NbW2MoS8 (space group No. 187) by r2SCAN+D3(BJ) -> energy of formation -1.06 eV per atom
CoZnO2 (space group No. 166) by DFT (PBEsol) (remark: not the ground state) -> lattice constant a 2.934 Å, lattice constant c 15.14 Å
tetragonal AgInSe2, In-site Sn (Sn_In), 1 in 8 by DFT (PBE) (remark: doubtful) -> net spin moment of the cell 0.500 μB, largest spin moment on one atom 0.063 μB
Sc2InN3 (space group No. 139), (1 1 0)-oriented surface, 6.7 Å film by PET-MAD-S 1.6+D3(BJ) (machine-learned potential) -> surface energy 1.50 J/m²
YScInN3 (space group No. 44), (0 1 0)-oriented surface, 7.1 Å film by DFT (PBE) -> ionization potential 3.88 eV
ordered CdSn0.5Si0.5O3 (space group No. 146) by DFT (PBE) -> energy of formation -1.60 eV per atom
B3 AlSb, neutral Sb-site vacancy (V_Sb), 32-atom cell by DFT (PBEsol) -> mean outward shift of the defect site's first shell of neighbours -0.367 Å, largest shift of a host atom 0.367 Å
Pb3S2Se (space group No. 164) by DFT (PBE) -> bulk modulus 51 GPa
ordered Mg0.4Cd0.2Zn0.4O (space group No. 8), neutral Mg-site vacancy (V_Mg) (site 2 of 2), 30-atom cell by DFT (r2SCAN) -> mean outward shift of the defect site's first shell of neighbours 0.222 Å, largest shift of a host atom 0.259 Å
TaWMo (space group No. 42), (0 1 0)-oriented surface, 6.9 Å film by DFT (PBE) -> surface energy 2.93 J/m²
Ta2NbC3 (space group No. 164) by DFT (PBEsol) -> lattice constant a 3.142 Å, lattice constant c 7.704 Å, density 12.37 g/cm³, mean distance to the nearest neighbour 2.216 Å, shortest distance between two atoms 2.210 Å
elpasolite-type Cs2AgInF6, (1 1 0)-oriented surface, 9.6 Å film by HSE06@PBE -> theoretical band gap 4.22 eV
VNiSi (space group No. 216) by PET-OMat-S (machine-learned potential) -> volume 13.6 Å³ per atom
Sr2PbO4-type Cd2SnO4, (0 1 0)-oriented surface, 15.2 Å film by DFT (PBE) -> ionization potential 5.87 eV
CoAl5 (space group No. 10) by PET-OMat-S (machine-learned potential) -> shear modulus (Hill average) 43.89 GPa, Young's modulus (Hill average) 114.8 GPa, Poisson's ratio (Hill average) 0.308, longitudinal speed of sound in a polycrystal 6.580 km/s, transverse speed of sound in a polycrystal 3.466 km/s, elastic Debye temperature 471.2 K
InGaAl2P4 (space group Pm) by DFT (PBE) -> lattice constant a 6.878 Å, lattice constant b 3.968 Å, lattice constant c 6.889 Å